Simulation summary

Formula & Space group & System & Theory & Remark & Result & expt. \\
\hline
monoclinic hafnium(IV) oxide & - & N$_{O}$–C$_{O}$ complex, energetically preferred configuration in each charge state & r2SCAN & not checked against measurements & relaxation volume (charge +3, Fermi level at the valence band top) 3.4 Å³; relaxation volume (charge +3, Fermi level at the conduction band bottom) 6.1 Å³; slope of the formation energy with tensile biaxial strain in the (001) plane (charge +3, Fermi level at the valence band top) -75 meV/%; slope of the formation energy with tensile strain under uniaxial stress along [100] (charge +3, Fermi level at the valence band top) 40 meV/% & - \\
the gas-phase dissociation GaMe2 → GaMe + CH3 & - & - & ωB97M-V//ωB97X-D3(BJ) & not checked against measurements & bond dissociation energy at 0 K 1.37 eV & - \\
amorphous In-Ga-Zn oxide (In:Ga:Zn = 1:3:2) & - & O atom (bonded to 1 In, 1 Ga and 2 Zn; 3.42 Å from the defect) at interstitial H (charge -1; as a hydroxyl; nearest metals Zn at 2.4 Å, In at 2.7 Å, In at 2.8 Å, Ga at 2.8 Å and Ga at 3.0 Å) & r2SCAN & not checked against measurements; a learned potential made the glass; it may ionize in a larger cell; metals trap two of the electrons, and in HSE06 such forms are almost never as stable as charge +1; without the cell's charged background, about 0.2 eV higher per unit of positive charge; with the core hole its sign may differ & initial-state O 1s binding-energy shift (relative to its element's mean in the defect-free film) 0.09 eV; initial-state O 1s binding-energy shift (relative to the same atom without the defect) -0.05 eV & - \\
alpha-quartz silicon(IV) oxide & - & point defect H$_{i}$, charge -1, atom: Si with 1 H at 1.51 Å and 4 O at 1.67 to 1.75 Å, 1.5 Å from the defect & HSE06 ΔSCF on r²SCAN geometries & such values missed their lab check; the frozen core may make Si's shifts 10 to 20% too large & core-level Si 2p binding-energy shift (relative to the perfect crystal) -2.39 eV & - \\
pristine W(110) & - & reaction [C6H13S]* + Mo(CO)6 → [C6H13S]Mo(CO)5* + CO at a full inhibitor layer of hexanethiol (bound by HexSH → C6H13S* + ½ H2; 6.1 per nm²), less one molecule per cell,, 1.48 nm² of surface per supercell & optB88-vdW//r²SCAN+rVV10 & not checked against measurements; a lower path may exist; from a constrained structure, not a true saddle; the reference layer relaxed to a lower form; the top may be a constrained point on the way into the layer & transition-state energy (relative to the separated reactants) 2.71 eV & - \\
indium gallium oxide (amorphous, 1 In per 5 Ga) & - & Ga atom (bonded to 5 O at 1.84 to 2.05 Å), non-defective cell, melt-quench realization 2 & HSE06 on r²SCAN geometries & such values missed their lab check; a learned potential made the glass & quadrupole coupling C_Q of ⁷¹Ga 18.8 MHz & - \\
pristine Ru(0001) & - & reaction Ru(EtCp)2 → C14H17Ru* + H* (by C-H scission; Ru(EtCp)2 = bis(ethylcyclopentadienyl)ruthenium) at a full inhibitor layer of acetylacetone (enol) (bound by Hacac → C5H7O2* + ½ H2; 2.5 per nm²), 1.57 nm² of surface per supercell & r²SCAN+rVV10 & not checked against measurements; the inhibitors move aside, over an unknown barrier & reaction energy (from the separated reactants to the adsorbed products) -0.55 eV & - \\
amorphous In-Zn oxide (In:Zn = 5:1) & - & O atom (bonded to 2 In and 2 Zn at 1.98 to 2.30 Å), defect-free, quenched sample 2 & r²SCAN with semicore states & such values missed their lab check; a learned potential made the glass & quadrupole coupling C_Q of ¹⁷O -2.43 MHz & - \\
Si(001)-(2×1):H surface, apart from the reacting sites & - & reaction H* + Br* → HBr(g) (recombinative desorption) at neighbouring atoms of two dimers in one row (Si-H and Ge-Br), slab model with a 2.36 nm² lateral cell & RPBE//r²SCAN+rVV10 & r2SCAN+rVV10 missed its lab check on barriers; no saddle was found & activation barrier 2.41 eV & - \\
breaking of the In-As bond in a cluster model of InAs, In(OH)$_{2}$(H$_{2}$O)-AsH$_{2}$, on reaction with OH⁻ in the aqueous phase & - & 3 extra explicit H2O, [etchant] = 1 M, hydrolysis pathway & DLPNO-CCSD(T)/CBS//B3LYP-D4 plus ωB97M-V/SMD solvation & this method missed its lab check; no saddle was found, so a constrained structure stands in for it; includes the metal's uptake of water; the metal may hold too few waters & Gibbs energy of the first transition state relative to the separated reactants (In-As breaks, 25 °C) 72.7 kJ/mol & - \\
non-crystalline Si$_{3}$N$_{4}$ with 4.3 surface NH$_{2}$ and 4.3 surface NH per square nanometer & - & reaction PhSH → SPh* + H* (by S-H scission, opening one of the surface's Si-N bonds; PhSH = benzenethiol), 1.16 nm² of surface per supercell & optB88-vdW//r²SCAN+rVV10 & not checked against measurements; its edge-sharing tetrahedra may be unusually reactive; one patch of a glass that a learned potential made; the slab has a lower form & reaction energy (from the separated reactants to the adsorbed products, with the surface annealed) -0.82 eV & - \\
pristine (010) facet of Pnma NiSi (smallest lattice constant b) & - & C atom (in C5CrO5; bonded to O and Cr; one of 4 alike) of reacted Cr(CO)6 (split into C5CrO5 (on Ni and Si) and CO (on Ni)), surface concentration Γ = 0.89 nm⁻² & r²SCAN on r²SCAN+rVV10 geometries & the thin slab distorts; the surface is metastable, as it has a lower form; other products may be lower & Bader charge of C (ground state) 0.85 e; Bader charge of C (with the core hole, counting its charge) 0.21 e; adsorbate's gain of Bader electrons with the core hole (which overstates the charge transfer) 0.88; range of the initial-state C 1s shifts over the like atoms (highest less lowest) 0.32 eV & - \\
cubic titanium(III) nitride (TiN) & Fm$\bar{3}$m, #225 & randomly placed H atoms on N sites, 24% of N sites, equivalent to 12.0 per 100 total lattice sites & PBEsol & - & density 5.26 g/cm³; volume change from the perfect crystal with as many sites (uncertain by 0.5 points or more) -0.6 % & - \\
an O vacancy with added 2 H near the interface of amorphous Al2O3 on amorphous InGa3Zn2O8 & - & 0.3 Å into the amorphous InGa3Zn2O8 from interface 1 & HISS & one site in one model; includes a wider rearrangement of the stack; a lower structure may be missing; not checked against measurements & binding energy (positive if bound) relative to 2 free H atoms (charge +2 before and after) 4.62 eV & - \\
diamond cubic elemental silicon & Fd$\bar{3}$m, #227 & point defect Ni$_{Si}$ & HSE06 & less sure for a partly filled d or f shell; this method missed its lab check & transition level above valence band (0/-1) 0.60 eV; transition level below conduction band (0/-1) 0.54 eV & Si (Fd-3m): defect level above the valence band = 0.33 eV (single crystal, for Ni, acceptor), defect level below the conduction band = 0.45 eV (for Ni, substitutional, acceptor (0/-), activation enthalpy, DLTS) \\
monoclinic zirconium(IV) oxide & P2$_{1}$/c, #14 & point defect As$_{Zr}$, charge -2, spin 1/2, about C1 symmetry, nucleus: O with 3 Zr at 2.05 to 2.16 Å, 2.42 Å from the atom with the most spin & HSE06 & this charge is never the stable one & principal ¹⁷O hyperfine value (smallest in size) -19.7 MHz; principal ¹⁷O hyperfine value (middle in size) -20.1 MHz; principal ¹⁷O hyperfine value (largest in size) -33.9 MHz; core-polarization part of the isotropic ¹⁷O hyperfine coupling 3.08 MHz & - \\
the reaction SiI3CH2CHCH2* → SiI2CH2CHCH2* + I* on Si-terminated PtSi(011) (axes b < a < c) & - & - & harmonic transition-state theory on r²SCAN+rVV10//rev-vdW-DF2 & the same calculation in rev-vdW-DF2 missed its lab check on barriers; the barrier may be too low, as DFT didn't follow the whole path & log10 of the forward rate constant in s⁻¹ (200 °C) 9.6; log10 of the forward rate constant in s⁻¹ (300 °C) 10.2; log10 of the forward rate constant in s⁻¹ (400 °C) 10.5; log10 of the backward rate constant in s⁻¹ (300 °C, per site at unit coverages) -4.3; log10 of the reaction probability per collision from the gas (300 °C) 0.0 & - \\
interstitial F in amorphous InGaZnO4 of low density (4.75 g/cm³) & - & at a site where it rests at charge -1 as a fluoride ion, with F bonded to In at 2.17 Å, In at 2.25 Å, Fermi level at the conduction band minimum, against ½F2 & HISS & a learned potential made the glass; not checked against measurements; one site in one model & formation energy (charge -1) -3.77 eV & - \\
tetragonal hafnium(IV) silicate (HfSiO$_{4}$) & I4$_{1}$/amd, #141 & point defect N$_{O}$, charge +3, spin 1, about C1 symmetry, nucleus: Hf with 8 O at 2.00 to 2.68 Å, 3.66 Å from the atom with the most spin & DD-PBE0 on HSE06 geometries & this charge is never the stable one; a lower, rearranged state exists; the isotropic part lacks core polarization & isotropic ¹⁷⁷Hf hyperfine coupling a 1.55 MHz; axial ¹⁷⁷Hf hyperfine coupling b (A∥ = a + 2b) 0.46 MHz & - \\
conversion of the ring species cyclo[CH(O)CHCH$_{2}$CH$_{2}$CHCH]* to cyclo[CH(O)CHCH$_{2}$CHCHCH]* with release of H* onto Rh(211) & - & - & optB88-vdW//rev-vdW-DF2 & the same calculation in rev-vdW-DF2 missed its lab check & activation barrier from the adsorbed reactant 0.37 eV & - \\
dissociation of an isolated HfOF$_{2}$ molecule into HfOF and F⁻ upon capture of a free electron & - & - & r²SCAN-D4//ωB97X-D3(BJ) & not checked against measurements & thermochemical threshold energy at 0 K 3.02 eV & - \\
ZrPtGa & P-62c & r2SCAN structure & r²SCAN + Boltzmann transport with a constant relaxation time & this method missed its lab check on Hall coefficients for a constant mean free path; so anisotropic that a polycrystal's value can lie far from the mean & ordinary weak-field Hall coefficient at 295 K (negative if electron-like) (field along a) -7.70 ×10⁻¹⁰ m³/C; ordinary weak-field Hall coefficient at 295 K (negative if electron-like) (field along c) -2.29 ×10⁻¹⁰ m³/C; ordinary weak-field Hall coefficient at 295 K (negative if electron-like) (averaged over directions) -5.90 ×10⁻¹⁰ m³/C & - \\
gas-phase reaction TeF2 + NH3 → TeF(NH2) + HF & - & - & transition-state theory on PBE0-D3(BJ) & not checked against measurements; the barrier from the reactants' complex may be much higher & log10 of the rate per molecule in s⁻¹ under 100 Pa of the co-reactant (200 °C) -3.5; log10 of the rate per molecule in s⁻¹ under 100 Pa of the co-reactant (300 °C) -2.5; log10 of the rate per molecule in s⁻¹ under 100 Pa of the co-reactant (400 °C) -1.8 & - \\
amorphous indium gallium zinc oxide with an atomic ratio of In:Ga:Zn = 1:1:2 & - & Ga atom (neighbours O at 1.83, 1.84 and 1.85 Å; H at 1.62 Å; nearest metal Ga at 3.08 Å; 1.62 Å from the defect) at an O vacancy holding one H (charge -1; as H on metal; the missing O was bonded to 2 Ga and 1 Zn; nearest metals In at 1.8 Å, Zn at 2.1 Å, Ga at 2.7 Å, In at 3.0 Å and Ga at 3.1 Å) & HSE06 on r²SCAN geometries & such values missed their lab check; a learned potential made the glass; it may ionize in a larger cell; metals trap two of the electrons, and in HSE06 such forms are almost never as stable as charge +1 & quadrupole coupling C_Q of ⁷¹Ga -13.9 MHz; field-gradient asymmetry η 0.52 & - \\
cubic copper (Cu) & Fm$\bar{3}$m, #225 & He hopping between interstitial positions, at the highest-energy saddle point for 3D diffusion, He coordinated by 3 Cu & r2SCAN & - & Bader charge of He -0.11 e; Bader volume of He 3.8 Å³ & - \\
removal of SiH$_{3}$ from gaseous As(SiH$_{3}$)$_{2}$ to leave As(SiH$_{3}$) & - & - & ωB97M-V//ωB97X-D3(BJ) & not checked against measurements & bond dissociation energy at 0 K 2.69 eV & - \\
reactant complex of the gas-phase ligand exchange Cu(iPr-amd) + Al(CH3)2Cl → CuCl + Al(iPr-amd)(CH3)2 & - & singlet; iPr-amd: N,N'-diisopropylacetamidinate & ωB97X-D3(BJ) & - & Cu-N distance (bond that the reaction breaks) 1.90 Å; Cu-N Mayer bond order (bond that the reaction breaks) 0.64; Al-Cl distance (bond that the reaction breaks) 2.17 Å; Al-Cl Mayer bond order (bond that the reaction breaks) 1.05; Cu-Cl distance (bond that the reaction forms) 3.17 Å; Cu-Cl Mayer bond order (bond that the reaction forms) 0.03 & - \\
CoSi2 & Fm-3m & Al migration by the vacancy mechanism, on Si's site, paired with a vacancy of Si & r2SCAN & not checked against measurements; a structure wasn't relaxed in its final electronic state; a saddle isn't fully relaxed; an upper bound; activation energies built on it missed their lab check & migration barrier (in all three dimensions) 1.80 eV; top of the highest hop in which the guest moves (above the lowest guest-vacancy pair) 1.44 eV & - \\
aqueous SiF$_{3}$-OSiH$_{3}$ + H$_{2}$SO$_{4}$ reaction (Si–O cleavage, SiO$_{2}$ cluster model) & - & with 3 extra water molecules treated explicitly, 1 mol L⁻¹ preassembled etchant, via an associative pathway & ωB97M-V/SMD//B3LYP-D4 & this method missed its lab check & electronic energy of the product complex relative to the separated reactants -11.2 kJ/mol & - \\
hydroxylated (0001) surface of α-Al$_{2}$O$_{3}$ at a bridging OH coverage of 15.3 nm⁻² & - & band of the bend of OH bonded to two Al (the highest in wavenumber of 5 such; one mode per cell) at the reacting site after the step O-H* + MoCl5 → O-MoCl4* + HCl, computational cell 1.4 nm² in area & rev-vdW-DF2 & such values missed their lab check in r2SCAN+rVV10; the product may have lower forms & harmonic wavenumber 955 cm-1 & - \\
cubic molybdenum (Mo) & Im$\bar{3}$m, #229 & under [111] uniaxial compressive stress & r2SCAN & - & stiffness of the softest long-wavelength acoustic wave (at 8% compressive strain) 83.0 GPa; stiffness of the softest long-wavelength acoustic wave (at 10% compressive strain) 75.8 GPa & - \\
gas-phase dissociation HfCl3(NHMe) → HfCl2(NHMe) + Cl & - & - & B2GP-PLYP-D3(BJ)//ωB97X-D3(BJ) & not checked against measurements & bond dissociation energy at 0 K 5.34 eV & - \\